Calculated properties

Q: What does PET-MAD-S 1.6 (machine-learned potential) give for Zn6STeSe4 [C2/m]?
A: The bulk elastic modulus is 69 GPa.

Q: What does PET-MAD-S 1.6 (machine-learned potential) give for PbBaCl4 [P4/mmm]?
A: The bulk elastic modulus is 38 GPa.